First-principles data

According to rev-vdW-DF2//r2SCAN+rVV10, the reaction RuCpEt(CO)2 → C9H9O2Ru* + H* (by C-H scission; RuCpEt(CO)2 = dicarbonyl(cyclopentadienyl)(ethyl)ruthenium) on clean Cu(111) (0.88 nm² of surface per supercell) (remark: not checked against measurements) has an adsorbed-product state energy with respect to the isolated reactants of -0.14 eV. According to RPBE//r2SCAN+rVV10, the reaction PhCOOH → C7H5O2* + H* (by C-H scission; PhCOOH = benzoic acid) on clean Mo(110) (1.12 nm² of surface per supercell) (remark: not checked against measurements) has an adsorbed-product state energy with respect to the isolated reactants of -1.37 eV. According to r2SCAN+rVV10, the reaction O-[C8H11O2Si]* + HfCp(NMe2)3 → O-Hf(C5H5)(NMe2)2* + [C8H11O2Si]NMe2 (HfCp(NMe2)3 = (cyclopentadienyl)tris(dimethylamido)hafnium) at a full inhibitor layer of trimethoxy(phenyl)silane (bound by SiPh(OMe)3 + H* → SiC8H11O2* + CH4O; 2.1 per nm²), less one molecule per cell, on amorphous SiO2 with 4.1 OH/nm² (1.45 nm² of surface per supercell) (remark: not checked against measurements; one patch of a glass that a learned potential made; the reference layer relaxed to a lower form; the slab has a lower form) has an adsorbed-product state energy with respect to the isolated reactants of -0.03 eV and a net reaction energy with reactants and products at infinite separation of 0.05 eV. According to RPBE//rev-vdW-DF2, CO2* dissociation to CO* + O* on Si-terminated RhSi(011), a MnP-type structure indexed with b < a < c (remark: not checked against measurements) has a reaction energy at infinite separation of the adsorbed species of 0.41 eV. According to optB88-vdW//rev-vdW-DF2, the dissociation of adsorbed SiSiSi into adsorbed Si2 and Si on Rh(111) (remark: not checked against measurements; an adsorbate's atoms are at most weakly bonded to each other) has a reaction energy at infinite separation of the adsorbed species of -0.14 eV. At the r2SCAN+rVV10//rev-vdW-DF2 level, CH3CH2CH2* → CH3CHCH2* + H* on the Si-terminated C54-TiSi2(111) surface (remark: not checked against measurements) shows a reaction energy at infinite separation of the adsorbed species of 0.43 eV. According to r2SCAN+rVV10, the reaction Si(nBu)(OH)3 → C4H11O3Si* + H* (by O-H scission; Si(nBu)(OH)3 = butyltrihydroxysilane) on clean Ru(0001) (1.01 nm² of surface per supercell) (remark: not checked against measurements) has an energy of the adsorbed products relative to the separated reactants, with surface annealing of -2.53 eV. At the RPBE//r2SCAN+rVV10 level, the reaction InMe3 → C3H8In* + H* (by C-H scission, on the surface's metal atoms; InMe3 = trimethylindium) on bare TiN(100) (1.16 nm² cell) (remark: not checked against measurements) shows an adsorbed-product state energy with respect to the isolated reactants of 1.40 eV. At the RPBE//r2SCAN+rVV10 level, the reaction Cl* + H* → HCl(g) (recombinative desorption) at neighbouring atoms of two dimers in one row (Ge-Cl and Ge-H) on 2×1 (001) face of Ge with hydrogen on the spectator sites and one dimer made up of the first atom and one B atom (B site unoccupied by H, 2.56 nm² periodic cell) (remark: not checked against measurements) shows an overall reaction energy, products separated of 1.51 eV. According to r2SCAN+rVV10//rev-vdW-DF2, SiH2CH3_ads → SiHCH3_ads + H_ads on silicon-terminated tetragonal MoSi2(112) (remark: not checked against measurements) has a reaction energy at infinite separation of the adsorbed species of -0.43 eV. According to ωB97M-V//r2SCAN+rVV10, the reaction aniline → NHPh* + H* (by N-H scission) on amorphous InGaZnO4 with 6.9 OH/nm² (1.16 nm² of surface per supercell) (remark: not checked against measurements; one patch of a glass that a learned potential made; the slab has a lower form) has an adsorbed-product state energy with respect to the isolated reactants of -1.37 eV. At the r2SCAN+rVV10 level, the reaction HfCp(OMe)3 → C8H13HfO3* + H* (by C-H scission; HfCp(OMe)3 = (cyclopentadienyl)trimethoxohafnium) at a full inhibitor layer of (dimethylamino)trimethylsilane (bound by SiMe3(NMe2) → SiC5H14N* + ½ H2; 2.0 per nm²), less one molecule per cell, on clean W(110) (1.48 nm² of surface per supercell) (remark: not checked against measurements; other bonds change too) shows an adsorbed-product state energy with respect to the isolated reactants of -4.85 eV. According to rev-vdW-DF2, the reaction of adsorbed cyclo[CCCHCHCHCH] with adsorbed O to adsorbed cyclo[CCCCHCHCH] and OH on Ir(211) (remark: not checked against measurements) has a reaction energy at infinite separation of the adsorbed species of 0.16 eV. At the optB88-vdW//r2SCAN+rVV10 level, the reaction [C4H10O3P]* + Mo(PhEt)2 → [C4H10O3P]Mo(PhEt)* + PhEt (Mo(PhEt)2 = bis(ethylbenzene)molybdenum) at a full inhibitor layer of butylphosphonic acid (bound by BuPO3H2 + OH* → PC4H10O3* + H2O; 5.4 per nm²) on amorphous Al2O3 with 7.2 OH per nm² (1.11 nm² cell) (remark: not checked against measurements; one patch of a glass that a learned potential made; the reference layer relaxed to a lower form; the separated products may be too high; the slab has a lower form) shows a net reaction energy with reactants and products at infinite separation of 2.26 eV. At the rev-vdW-DF2 level, SiH3I* -> SiH2I* + H* on PtSi(011) with Si termination, in the b < a < c setting (remark: not checked against measurements) shows a reaction energy at infinite separation of the adsorbed species of -1.31 eV. At the RPBE//rev-vdW-DF2 level, SiClF3_ads → SiF3_ads + Cl_ads on silicon-terminated tetragonal WSi2(112) (remark: not checked against measurements) shows a reaction energy at infinite separation of the adsorbed species of -1.23 eV.